Computed values

When Ca2ScPt7As3 (space group I-4m2) is calculated with r2SCAN, the bulk modulus is 143 GPa.
When InAlO₃ (space group P6₃/mmc) is calculated with r²SCAN, from the elastic constants, the longitudinal sound speed of a polycrystal is 7.65 km/s, the shear sound speed of a polycrystal is 4.13 km/s and the Debye temperature from the elastic constants is 617 K.
We ran r2SCAN on Sr₂NiIrO₆ (space group I4/m) and found that its density is 7.18 g/cm³, its energy above competing phases is -33 meV/atom and its cohesive energy is 5.16 eV/atom.
When the (210) surface of Ca6HfS8 (space group Fm-3m) is calculated with r2SCAN, the surface energy is 0.80 J/m².
We ran Boltzmann equation in r²SCAN, with Pt's mass set to 58.7 on half-Heusler ThPtSn (temperature: 300, mass of: Pt, mass: 58.7) and found that its mean lattice thermal conductivity at 300 K by the Boltzmann equation in r2SCAN, with one element's mass changed is 5.47 W/(m K), its lattice thermal conductivity in its best direction at 300 K by the Boltzmann equation in r2SCAN, with one element's mass changed is 5.47 W/(m K), its lattice thermal conductivity in its worst direction at 300 K by the Boltzmann equation in r2SCAN, with one element's mass changed is 5.47 W/(m K), its ratio of the best direction's lattice thermal conductivity to the worst's at 300 K by the Boltzmann equation in r2SCAN, with one element's mass changed is 1.00, its mean lattice thermal conductivity with one isotope of each element at 300 K by the Boltzmann equation in r2SCAN, with one element's mass changed is 5.55 W/(m K) and its mean width of the phonons, as a share of their frequency, at 300 K by the Boltzmann equation in r2SCAN, with one element's mass changed is 1.45 %.
When MgSb₂Te₄ (space group R3̄m) is calculated with strained cells' stresses (r²SCAN+rVV10), the longitudinal modulus, as AMSET was given it is 59 GPa.
When chalcopyrite CdGeP2 (space group I-42d) (temperature: 300) is calculated with HSE06, the lattice thermal conductivity in its best direction at 300 K by the Boltzmann equation in HSE06 is 15.59 W/(m K), the mean lattice thermal conductivity with one isotope of each element at 300 K by the Boltzmann equation in HSE06 is 16.15 W/(m K), the share of the heat-carrying phonons' scattering that is by four-phonon collisions at 300 K by the Boltzmann equation in HSE06 is 10.4 %, the free path beyond which half of the heat is carried at 300 K by the Boltzmann equation in HSE06 is 391.5 nm, the lattice thermal conductivity along a at 300 K by the Boltzmann equation in HSE06 is 15.59 W/(m K) and the lattice thermal conductivity along b at 300 K by the Boltzmann equation in HSE06 is 15.59 W/(m K). Experiment gives it a thermal conductivity of 0.11 W/(cm K), or 11 W/(m K) (polycrystal, 298.2 K, n-type, stoichiometric).
When Sc2Ti3Ge4 (space group P21/c) is calculated with r2SCAN, the net moment is 0.18 μB per atom.
We ran r2SCAN on MnNi₇ (space group Fm3̄m) and found that its shear modulus is 104 GPa and its Young's modulus is 266 GPa.
We ran PBEsol on Ca₄Ti₃SnSi₄O₂₀ (space group P1̄) (temperature: 300) and found that its lattice thermal conductivity along c at 300 K by the Boltzmann equation in PBEsol is 2.13 W/(m K).
When AsTe (space group Fm3̄m) is calculated with the RPA on the volume (on r²SCAN's orbitals), the volume by the RPA is 25.50 Å³ per atom.
When WMn3B4 (space group Pm) is calculated with r2SCAN, the energy of formation is -0.44 eV per atom.
When Sc₂GeTe₄ (space group C2/m) is calculated with r2SCAN, the Debye mean of the sound speeds is 2.36 km/s, the highest sound speed in any direction is 3.85 km/s, the lowest sound speed in any direction is 1.93 km/s, the acoustic impedance of a polycrystal is 19.7 MRayl and the least lattice thermal conductivity at 300 K by Cahill's model is 0.44 W/(m K).
We ran r²SCAN+rVV10 on RhPt₃Bi₈ (space group P2/m) and found that its shear modulus is 36 GPa and its Young's modulus is 95 GPa.
When Fe₄Ni₃ (space group P1̄) is calculated with r2SCAN, the mean ε2 of the transitions between bands from 800 to 2500 nm is 22.7, the mean absorption of a small sphere in water from 700 to 1350 nm is 5.4 μm² per μm³ and the mean absorption of a small sphere in water from 400 to 700 nm is 13.9 μm² per μm³.
When Nb₄FeSi (space group P4/mcc) is calculated with r2SCAN, the ratio of the second-greatest to the greatest of the three principal plasma energies is 0.72, the share of sunlight that a flat surface absorbs is 39 %, the transmittance of daylight through a film 200 nm thick is 0.00 %, the plasmonic quality −ε1/ε2 at 555 nm is 0.00, the reflectance at 555 nm is 58 % and the contrast of the reflectance between polarisations at 555 nm is 2 points.
We ran the Boltzmann equation for a metal (on r²SCAN's electron-phonon coupling, with PBEsol's spin-orbit correction) on PtTe (space group R-3m) and found that its mean free path of electrons at 300 K in r2SCAN, with any correction for spin-orbit coupling is 8.7 nm, its phonon-limited resistivity at 300 K in r2SCAN, with any correction for spin-orbit coupling is 15.64 μΩ cm, its resistivity at 300 K of a square wire 8 nm wide in r2SCAN, with any correction for spin-orbit coupling is 25.0 μΩ cm, its Drude lifetime of the electrons at 300 K in r2SCAN, with any correction for spin-orbit coupling is 10.6 fs, its ratio of the highest to the lowest resistivity by direction is 2.42 and its phonon-limited resistivity at 300 K along the best direction is 12.58 μΩ cm.
We ran r²SCAN+U on weberite-type calcium pyroantimonate and found that its shear modulus is 96 GPa and its Young's modulus is 240 GPa.
When a (111)-oriented MgZrGa₂ surface (space group P4/mmm) is calculated with r2SCAN, the work function is 4.21 eV.
When Ag2HgSiSe2S2 (space group Pmn21) is calculated with r²SCAN+rVV10 with independent particles and HSE06's gap, the spread of the onset of absorption between polarisations is 0.38 eV, the electronic permittivity by independent particles is 7.05, the limiting solar efficiency of a film 500 nm thick is 21.9 % and the absorption coefficient at 589 nm is 4.62 per μm.
When NiRuF₆ (space group R3̄) is calculated with r²SCAN+U+rVV10, the shear modulus is 33 GPa and the Young's modulus is 82 GPa.
When monazite-type bismuth(III) phosphate is calculated with r2SCAN, the lattice thermal conductivity along a at 300 K by the Boltzmann equation in r2SCAN is 1.74 W/(m K), the lattice thermal conductivity along b at 300 K by the Boltzmann equation in r2SCAN is 1.38 W/(m K), the lattice thermal conductivity along c at 300 K by the Boltzmann equation in r2SCAN is 1.60 W/(m K), the free path beyond which half of the heat is carried at 300 K by the Boltzmann equation in r2SCAN is 2.8 nm, the mean lattice thermal conductivity with one isotope of each element at 300 K by the Boltzmann equation in r2SCAN is 1.47 W/(m K) and the share of the heat-carrying phonons' scattering that is by four-phonon collisions at 300 K by the Boltzmann equation in r2SCAN is 15.4 %.
We ran Boltzmann equation in r²SCAN+rVV10 on Cd₄Te₃S (space group Pmm2) and found that its share of the lattice thermal conductivity that is tunnelling between modes at 300 K by the Boltzmann equation in r2SCAN is 2.65 %, its ratio of the best direction's lattice thermal conductivity to the worst's at 300 K by the Boltzmann equation in r2SCAN is 1.20, its lattice thermal conductivity in its worst direction at 300 K by the Boltzmann equation in r2SCAN is 3.03 W/(m K), its mean width of the phonons, as a share of their frequency, at 300 K by the Boltzmann equation in r2SCAN is 2.61 % and its mean lattice thermal conductivity in r2SCAN with dispersion forces at 300 K is 3.24 W/(m K).
When CdI2-type silicon disulfide (space group P3̄m1) is calculated with vdW-DF3-opt2, the net moment is 0.00 μB per atom.
When Mn₂FeO₅ (space group P2₁/m) is calculated with r²SCAN+U, the density is 4.62 g/cm³ and the energy above competing phases is 51 meV/atom.
We ran phonons alone in r²SCAN, at 300 K on Ti₂CuGe₄ (space group Cmcm) and found that its mean free path of electrons at 300 K is 7.2 nm.
We ran r2SCAN on Ta2SiC (space group P63/mmc) and found that its bulk modulus is 237 GPa.
When PdSnF₆ (space group R3̄) is calculated with HSE06, the calculated least direct gap is 4.25 eV.
When TaNi₇ (space group I4/mmm) is calculated with r2SCAN, the volume is 11.3 Å³ per atom.
When Zr₈O₃N₂ (space group R3̄m) is calculated with r²SCAN, with independent particles, the film's extinction coefficient k at 248 nm is 1.95 and the film's refractive index n at 248 nm is 1.95.
When a (114)-oriented molybdenum borosilicide surface (space group I4/mcm) is calculated with r2SCAN, the surface energy is 2.95 J/m².
When a (110)-oriented TaRu₂ surface (space group Pnma) is calculated with r2SCAN, the work function is 4.21 eV.